Calculated properties

BiCa6Cu6P4Sb in Amm2 by r2SCANh => calculated band gap 0.00 eV
O6Sc2W in P-31m by DFT-HSE06 => calculated band gap 3.82 eV